We ran r2SCAN on ordered Ge0.5Si0.5O2 (space group I-4, No. 82) and found that its mass per unit volume is 2.98 g/cm³, its formation energy with respect to competing phases is 50 meV atom⁻¹ and its E_coh is 5.69 eV/atom.
We ran r²SCAN+rVV10 on CuNb2Si2 (space group Immm, No. 71) and found that its mass per unit volume is 7.04 g/cm³, its formation energy with respect to competing phases is 25 meV atom⁻¹, its E_coh is 6.03 eV/atom and its density of states at the Fermi level is 0.42 per eV per atom.
We ran r2SCAN on SrV4O9 (space group P4/n) and found that its mass per unit volume is 3.89 g/cm³, its formation energy with respect to competing phases is 30 meV atom⁻¹ and its E_coh is 6.07 eV/atom.
We ran r2SCAN on monoclinic indium germanate and found that its mass per unit volume is 5.66 g/cm³, its formation energy with respect to competing phases is -5 meV atom⁻¹ and its E_coh is 4.79 eV/atom.
We ran r2SCAN on aluminum nitride (AlN) and found that its mass per unit volume is 3.27 g/cm³ and its E_coh is 5.82 eV/atom. Experiment gives AlN (P63mc) a density of 3.26 g/cm³ (hexagonal, theoretical) and a cohesive energy of 266 kcal/mol, or 5.77 eV per atom (atomization energy per formula unit).
When InAsSe (space group Pnma) is calculated with r2SCAN, the mass per unit volume is 5.26 g/cm³, the formation energy with respect to competing phases is 43 meV atom⁻¹ and the E_coh is 3.02 eV/atom.
We ran r2SCAN on TiSn9O20 (space group C2/m) and found that its mass per unit volume is 6.67 g/cm³, its formation energy with respect to competing phases is 11 meV atom⁻¹ and its E_coh is 5.03 eV/atom.
When Fe19O48Si12 (space group P-1, No. 2) is calculated with r²SCAN+U+rVV10, the mass per unit volume is 4.18 g/cm³ and the formation energy with respect to competing phases is 43 meV atom⁻¹.
When AlC2Nb3 (space group P6_3/mmc, No. 194) is calculated with r2SCAN, the mass per unit volume is 6.79 g/cm³, the formation energy with respect to competing phases is -1 meV atom⁻¹, the E_coh is 6.99 eV/atom and the density of states at the Fermi level is 0.24 per eV per atom.
We ran r2SCAN on Heusler Ni2FeSi (space group Fm-3m) and found that its mass per unit volume is 7.58 g/cm³, its formation energy with respect to competing phases is 91 meV atom⁻¹, its E_coh is 4.97 eV/atom and its density of states at the Fermi level is 0.42 per eV per atom.
When LaNiSb (space group P6_3/mmc, No. 194) is calculated with r2SCAN, the mass per unit volume is 7.42 g/cm³, the formation energy with respect to competing phases is 55 meV atom⁻¹, the E_coh is 4.68 eV/atom and the density of states at the Fermi level is 0.34 per eV per atom.
We ran r2SCAN on Fe3Al2Ge (space group P63/mmc) and found that its mass per unit volume is 6.22 g/cm³, its formation energy with respect to competing phases is 52 meV atom⁻¹, its E_coh is 4.32 eV/atom and its density of states at the Fermi level is 0.33 per eV per atom.
When InS4Sb (space group P2/m, No. 10) is calculated with r2SCAN, the mass per unit volume is 4.14 g/cm³, the formation energy with respect to competing phases is 71 meV atom⁻¹ and the E_coh is 3.18 eV/atom.
When LaCoAl4 (space group Pmma) is calculated with r2SCAN, the mass per unit volume is 4.68 g/cm³, the formation energy with respect to competing phases is -3 meV atom⁻¹, the E_coh is 4.34 eV/atom and the density of states at the Fermi level is 0.20 per eV per atom. As measured, LaCoAl4 (Pmma) has a density of 4.61 g/cm³ (orthorhombic).
We ran r2SCAN on weberite calcium pyroantimonate and found that its mass per unit volume is 5.17 g/cm³ and its E_coh is 5.01 eV/atom.
We ran r2SCAN on Pd3Se8 (space group R-3, No. 148) and found that its mass per unit volume is 6.67 g/cm³, its formation energy with respect to competing phases is 32 meV atom⁻¹, its E_coh is 3.19 eV/atom and its density of states at the Fermi level is 0.58 per eV per atom.